DFT results

A platinum-for-aluminum substitution (Pt_Al) in wurtzite AlN (P6_3mc, No. 186) (charge 0, spin 3/2, about C3v symmetry, nucleus: N with 3 Al at 1.87 to 1.88 Å and 1 Pt at 2.09 Å, 2.09 Å from the atom with the most spin, mean of 3 alike) was studied in PBEsol on HSE06 geometries, where its isotropic hyperfine parameter A_iso of ¹⁴N equals 5.75 MHz, its ¹⁴N anisotropic hyperfine constant b (A∥ = a + 2b) equals 2.88 MHz, its ¹⁴N nuclear quadrupole coupling constant equals 2.49 MHz and its N↑ − N↓ in the atom's Voronoi cell equals 0.300 electrons.
A substitutional selenium impurity (Se_C) in C (Fd-3m, No. 227) (net spin 0 μB at charge +2 and 1 μB at charge +1) was studied in HISS (remark: this method missed its lab check), where its transition level ε(+/2+) measured from the VBM equals 3.41 eV and its transition level ε(+/2+) measured down from the CBM equals 2.61 eV.
The band of the bend of CH bonded to two C and three W (mixed with the skeletal bend at CH bonded to two C and three W; bend of CH bonded to two C and two W; the 3rd highest in wavenumber of 3 such; one mode per cell) at the reacting site after the step RuCp2 → Ru(C5H5)* + C5H5* on clean W(110) surface (1.1 nm² cell) was studied in rev-vdW-DF2 (remark: such values missed their lab check in r2SCAN+rVV10; the product may have lower forms), where its vibrational frequency in the harmonic approximation equals 727 cm-1.
Within PBEsol on r2SCAN geometries, an extra Ir atom in amorphous W50Si20N30 (relaxed from the largest voids, mean over sites) (remark: not checked against measurements; a learned potential made the glass) is found to have an E_sol (ref. bulk Ir) of 0.20 eV.
Within RPBE, the tin–vacancy pair (V_Ni–Sn_Ni) in fcc Ni (in the lowest form on its migration path) (remark: this method missed its lab check) is found to have a lowest principal value of the force dipole tensor (positive when it dilates the crystal) of 2.9 eV, a middle principal value of the elastic dipole tensor P_ij (positive = expands the crystal) of 6.1 eV and a largest eigenvalue of the defect force-dipole tensor (positive when the defect expands the lattice) of 7.0 eV.
the reaction Ru(CH2CHCHCH2)(PhEt)* → Ru(CH2CHCHCH)(PhEt)* + H* on Ru(10-15) precovered with 11.8 H per nm² (1.69 nm² cell, PhEt: ethylbenzene) was studied in harmonic transition-state theory on rev-vdW-DF2 (remark: this method missed its lab check on clean surfaces' barriers; an adsorbate's ring lies on the surface, and has nearly left its metal; the barrier may be too low, as DFT didn't follow the whole path; may be too fast, as any rise to the separated fragments isn't counted), where its log10(k_f/s⁻¹) at 200 °C equals 6.8, its log10(k_f/s⁻¹) at 300 °C equals 7.9 and its log10(k_f/s⁻¹) at 400 °C equals 8.7.
Within GGA-PBEsol, Sb5 cluster adsorbed on clean RuAl(110) (lowest heaped or upright form) is found to have a smallest Sb-Sb separation within the cluster of 2.97 Å, a d_min to surface Ru of 2.58 Å, a net atomic charge summed over the cluster, Bader method of 0.29 e, a Hirshfeld net spin population N↑ − N↓ of the cluster of 0.0 μB and a cluster/support interaction energy with the isolated cluster kept at its adsorbed geometry (positive for attraction) of 13.09 eV.
A sulfur-for-oxygen substitution (S_O) in m-HfO2 (threefold O site, neutral, S relaxed off the site) was studied in PBEsol (partly with r2SCAN force constants) + T-matrix (remark: not checked against measurements; the host's anharmonic force constants fit less well than usual), where its ν_res, lowest resonant scattering frequency of phonons, sharp or broad, from phase shifts equals 5.4 THz.
Within DD-RSH-CAM, interstitial Cl in rhombohedral Bi2Se3 (R-3m) (remark: a lower state may be missing; the guest may have taken a host atom's site; spin-orbit coupling matters here, and is left out; this method missed its lab check) is found to have a transition level ε(-/+) measured from the VBM of 0.35 eV and a transition level ε(-/+) measured down from the CBM of 0.40 eV.
Within BEEF-vdW on rev-vdW-DF2 geometries, an ordered monolayer of the phosphonic acid C18H39O3P (R-PO(OH)2 → RPO3H* + ½ H2, R = octadecyl) on bare Pd(111) surface (4.36 molecules per nm², 2 per cell) (remark: not checked against measurements; r2SCAN+rVV10's magnetism here may be an artefact) is found to have a WF of the uncoated surface of 5.47 eV.
Within HISS, Ti on Zr's site in monoclinic ZrO2 (P21/c) (net spin 1 μB at charge +1 and 0 μB at charge 0) (remark: the same atoms are lower as another defect; such values missed their lab check) is found to have an E_em for electron capture at q = +1 (vertical, if radiative) of 3.67 eV.
Rh substituting for one Ta atom at a depth of 4.2 Å in Si-terminated TaSi2(10-12) was studied in rev-vdW-DF2 (remark: this method missed its lab check on pure metals), where its substitution energy of Rh for Ta relative to bulk Rh and bulk Ta equals 0.91 eV.